At the PBE0-D3(BJ)//ωB97X-D3(BJ) level, dissociative electron attachment to gas-phase SnFI yielding SnI⁻ + F (remark: not checked against measurements) shows an Eth (thermochemical, 0 K) of 3.30 eV.

At the r2SCAN-D4//ωB97X-D3(BJ) level, the gas-phase dissociative electron attachment e⁻ + Mo(CNMe) → Mo⁻ + CNMe (CNMe: methyl isocyanide) (remark: not checked against measurements; a ground state's spin is unsure) shows an Eth (thermochemical, 0 K) of 0.57 eV.

According to r2SCAN+rVV10//rev-vdW-DF2, the reaction C2H4* + O* → CH2CH* + OH* on the Ru(10-11) surface (remark: not checked against measurements) has an energy of reaction with all species adsorbed separately of 0.26 eV.

According to LAK on r2SCAN geometries, an O atom (bonded to 3 Ga; 3.73 Å from the defect) at an O vacancy holding two H (charge 0; as two H on metals; the missing O was bonded to 3 In and 1 Zn; nearest metals Zn at 2.1 Å, In at 2.2 Å, In at 2.3 Å, In at 2.5 Å and Zn at 3.1 Å) in In-Ga-Zn oxide (amorphous, 4:2:3 metal atomic ratio) (remark: such values missed their lab check; a learned potential made the glass) has a C_Q(¹⁷O) of 4.43 MHz.

According to DD-r2SCAN, Au incorporated on the Si sublattice (AuSi) in 4H-SiC (h configuration on the Si sublattice, M(q = +1) = 2 μ_B, M(q = 0) = 3 μ_B) (remark: from an extrapolated curve; such barriers missed their lab check, and real ones can be far lower) has a hole capture barrier Eb (classical, CCD, initial charge state q = 0) of 0.16 eV.

At the scalar-relativistic r2SCAN level, an isolated pair of neutral P and Lu atoms (lowest electronic state found, the interaction energy over the bare nuclei's repulsion) (remark: not checked against measurements) shows a screening function at r = 0.25 Å of 0.163, a screening function at r = 0.3 Å of 0.124, a screening function at r = 0.35 Å of 0.0962, a screening function at r = 0.4 Å of 0.0763, a screening function at r = 0.45 Å of 0.0611 and a screening function at r = 0.5 Å of 0.0490.

At the optB88-vdW//rev-vdW-DF2 level, EtCp(ads) + O(ads) → cyclo[C(CHCH3)CHCHCHCH](ads) + OH(ads) on Ir(111) (remark: not checked against measurements) shows an energy of reaction with all species adsorbed separately of -0.25 eV.

According to r2SCAN+rVV10, the reaction Si-O + HCl → Si-Cl + H-O of one molecule with one Si-O bond in P2O5-SiO2 glass with an atomic ratio Si:P of 8:1 (model composition Si32P4O74) (unreacted molecule beside one Si–O bond (1.63 Å, chosen for a low saddle-point energy), Si under attack 4-fold coordinated by O, leaving O 2-fold by Si at 127° to the bond) (remark: the glass is a bond-switching model) has a distance between the attacked Si and the leaving O of 1.64 angstrom, a Si–Cl distance (attacked atom to the molecule's Cl) of 3.91 angstrom, a distance between the Cl of the molecule and the transferred H of 1.29 angstrom and a distance between the leaving-group oxygen and the transferring hydrogen of 1.91 angstrom.